formula & symmetry & method & result & measured \\
\hline
Zr3RuAl3Si2 & P-62m & r2SCAN & absorption cross section per unit volume of a small sphere in water from 400 to 700 nm 10 μm²/μm³; absorption cross section per unit volume of a small sphere in water from 700 to 1350 nm 4.6 μm²/μm³ & - \\
tetragonal bismuth dioxide (BiO$_{2}$) & #141 & r2SCAN & theoretical band gap including spin-orbit coupling 0.00 eV & BiO2 (monoclinic, C2/c): optical gap 2.0 eV (powder, UV-Vis diffuse reflectance) \\
hexagonal Cs$_{3}$NaOs$_{2}$O$_{9}$ & #194 & r2SCAN & shortest Os–O bond length 1.79 angstrom; shortest Na–O bond length 2.50 angstrom; shortest Cs–O bond length 3.12 angstrom & - \\
monoclinic La$_{2}$AuGa & #11 & r2SCAN & unscreened free-carrier plasma energy ħω_p 2.45 eV; minimum unscreened plasma energy over polarizations 2.21 eV; lowest plasmon energy 12.14 eV; −ε′/ε″ (633 nm) 0.19; solar energy absorption of an opaque layer 42 %; T$_{lum}$ (film thickness 10 nm) 30 % & - \\
orthorhombic C$_{4}$H$_{8}$N$_{2}$O$_{4}$ & #61 & r2SCAN+rVV10 shifted to the HSE06 gap & refractive index along the a axis at 589 nm 1.56; n$_{b}$(589 nm) 1.59; refractive index at 589 nm for light polarized along c 1.75 & - \\
rhombohedral Sr$_{3}$LaMg$_{8}$ & #160 & r2SCAN & energy width ΔE of the hyperbolic window 0.00 eV; average interband dielectric loss factor ε″ over the 800–2500 nm band 47 & - \\
triclinic Li$_{8}$Ta$_{2}$O$_{9}$ & #2 & r2SCAN & m* of holes at 2° from the a-axis 6.8 m0; hole mass 2° off the (010) normal 8.9 m0; m$_{h}$ at 3° to the (001) plane normal 32 m0 & - \\
rhombohedral CaNpP$_{2}$ & #166 & r2SCAN & modulus of the Np atomic spin moment with SO coupling 2.97 μB; modulus of the P atomic spin moment with SO coupling 0.14 μB & - \\
MnAu6Ga & C2/m & r2SCAN & Mn-site V$_{zz}$ -1.63 ×10²¹ V/m²; quadrupole asymmetry parameter for manganese 0.31; magnitude of C$_{Q}$(Mn) 13.0 MHz; highest ν$_{NQR}$(Mn) 3.84 MHz; Ga-site V$_{zz}$ -7.30 ×10²¹ V/m²; quadrupole asymmetry parameter for gallium 0.76 & - \\
tetragonal LiLa$_{2}$Rh$_{4}$P$_{3}$ & #115 & r2SCAN & average QTAIM atomic volume of Li 3.0 Å^3; average QTAIM atomic volume of La 19.7 Å^3; average QTAIM atomic volume of Rh 18.7 Å^3; average QTAIM atomic volume of P 16.7 Å^3 & - \\
orthorhombic K$_{2}$GdF$_{5}$ & #62 & r2SCAN & bulk elastic modulus 40 GPa & - \\
tetragonal La$_{2}$Cu$_{4}$AlSn$_{3}$ & #115 & r2SCAN & average QTAIM atomic volume of La 23.0 Å^3; average QTAIM atomic volume of Cu 17.9 Å^3; average QTAIM atomic volume of Al 14.7 Å^3; average QTAIM atomic volume of Sn 24.7 Å^3 & - \\
K2Li3I5 & C2/m & r2SCAN+rVV10 & m$_{h}$ at 11° to the (001) plane normal 0.70 m0; hole eff. mass (b direction) 3.0 m0; m* of holes at 11° from the a-axis 3.9 m0 & - \\
tetragonal AlAsS$_{4}$ & #82 & r2SCAN+rVV10 & VB1–VB2 splitting 0.25 eV & - \\
cubic Fr$_{6}$BaCl$_{8}$ & #225 & r2SCAN+rVV10 & atomic volume 47 Å³ per atom & - \\
Cu2HfTeSe2 & C2/m & r2SCAN shifted to the HSE06 gap & theoretical energy difference ΔE (absorption onset minus band gap) 0.27 eV; energy at which direct absorption first reaches 10 per micrometre 1.94 eV; direct contribution to the absorption coefficient at 589 nm 13 per μm; photovoltaic efficiency limit of a 0.5 μm film from direct optical transitions 22.2 % & - \\